First-principles data

Task: estimate the r2SCAN result for AgAuSc2O4 (space group P-3m1).
Answer: electronic contribution to the dielectric constant 6.01, lowest zone-center optical phonon frequency 20 1/cm and top of the phonon spectrum at Γ with the LO–TO correction applied 698 1/cm

Q: What does r2SCAN give for the (105) surface of C11b NbSi2 (space group I4/mmm)?
A: The surface energy σ is 1.85 J m-2.

Q: What does r2SCAN give for Nb8Rh23Ag (space group P4/mmm)?
A: The bulk modulus is 266 GPa.

Q: What does r2SCAN+rVV10 give for BaHg<sub>2</sub>Bi intermetallic (space group Fm-3m)?
A: The cell volume per atom is 30.4 Å^3/atom.

Task: estimate the r2SCAN result for B<sub>i</sub> in nickel silicide (Ni<sub>25</sub>Si<sub>9</sub>) (space group P-3).
Answer: interstitial boron binding energy -0.15 eV, volume occupied by a single inserted B atom 4.8 Å³ and M<sub>tot</sub>(host cell + one B atom) − M<sub>tot</sub>(host cell) 0.00 Bohr magnetons

Experiment gives KRuO4 (I41/a) a density of 3.32 g/cm³.
Q: What does HSE06 give for potassium perruthenate (KRuO<sub>4</sub>) (space group I4<sub>1</sub>/a)?
A: The calculated minimum direct band gap is 1.79 eV, the ρ is 3.20 g cm⁻³ and the energy above the lowest-energy combination of other phases is 24 meV atom⁻¹.

Q: What does HSE06 give for silver magnesium indium sulfide (AgMg<sub>2</sub>InS<sub>4</sub>) (space group Pmn2<sub>1</sub>)?
A: The calculated VBM–CBM gap is 2.88 eV.

Task: estimate the HSE06 result for ZnGeTeO<sub>6</sub> (space group P312).
Answer: calculated minimum direct band gap 4.07 eV and calculated E<sub>g</sub> (with SOC) 3.93 eV

Q: What does PBEsol give for Zr<sub>8</sub>C<sub>3</sub>N<sub>4</sub> (space group C2/m)?
A: The E<sub>form</sub> is -1.46 eV/atom.

Task: estimate the r2SCAN result for a CrB-type ZrNi(111) slab (no spin).
Answer: surface energy σ 1.82 J m-2

Q: What does r2SCAN give for strontium molybdenum nitride (Sr<sub>3</sub>MoN<sub>4</sub>) (space group C2/c)?
A: The E<sub>form</sub> is -1.12 eV/atom.

Q: What does r2SCAN give for V<sub>O</sub><sup>0</sup> in PbAs<sub>2</sub>O<sub>6</sub> (space group P-31m)?
A: The vacancy-induced Δμ<sub>tot</sub> is 0.00 Bohr magnetons.

Q: What does r2SCAN give for YGaTeO<sub>6</sub> (space group P-31c)?
A: The ρ is 5.76 g cm⁻³, the energy above the lowest-energy combination of other phases is -17 meV atom⁻¹ and the cohesive energy is 5.16 eV/atom.

Task: estimate the r2SCAN result for nickel titanium oxide (Ni<sub>15</sub>Ti<sub>4</sub>O<sub>24</sub>) (space group P-3m1).
Answer: bulk modulus 198 GPa

Q: What does r2SCAN+rVV10 give for BiSiTe3 (space group P-31m)?
A: The bulk modulus is 23 GPa.

Task: estimate the r2SCAN result for LiGeTe<sub>2</sub> (space group P-1).
Answer: calculated VBM–CBM gap 0.67 eV

In the lab, Bi2S3 (Pnma) shows a smallest direct gap of 1.7 eV (electrodeposited film) and a band gap of 1.3 eV (direct).
Task: estimate the HSE06 result for bismuth(III) sulfide (Bi<sub>2</sub>S<sub>3</sub>) (space group R-3m).
Answer: calculated minimum direct band gap 1.28 eV and calculated E<sub>g</sub> (with SOC) 0.61 eV

Q: What does HSE06 give for GdB<sub>2</sub>O<sub>4</sub>(OH) (space group P2<sub>1</sub>/c)?
A: The calculated minimum direct band gap is 6.94 eV and the calculated E<sub>g</sub> (with SOC) is 6.61 eV.

Q: What does r2SCAN give for a (010) slab of barium cuprate (BaCuO<sub>2</sub>) (space group Cmcm)?
A: The surface energy σ is 0.54 J m-2.

Task: estimate the r2SCAN result for a (211) slab of LiDy<sub>2</sub>Ir<sub>2</sub> intermetallic (space group Immm).
Answer: WF 3.14 eV

Task: estimate the HSE06 result for Ag<sub>16</sub>Hg<sub>7</sub>RuSi<sub>8</sub>O<sub>32</sub> (space group P1).
Answer: calculated VBM–CBM gap 0.00 eV

In the lab, CoO (Fm-3m) shows a cohesive energy of 937 kJ/mol (heats of formation). In the lab, CoO (phase not stated) shows a density of 6.45 g/cm³ (cubic).
Q: What does r2SCAN give for zinc-blende CoO (space group F-43m)?
A: The ρ is 5.46 g cm⁻³ and the cohesive energy is 4.90 eV/atom.

Task: estimate the r2SCAN result for the (110) surface of Mn5Co3 (space group Cmmm).
Answer: surface energy σ 2.48 J m-2

Q: What does r2SCAN+rVV10 give for the (100) surface of spinel ZnGa2O4 (space group Fd-3m)?
A: The semilocal electron affinity χ = E<sub>vac</sub> − E<sub>C</sub> is 3.65 eV and the ionisation potential from a semi-local functional is 6.85 eV.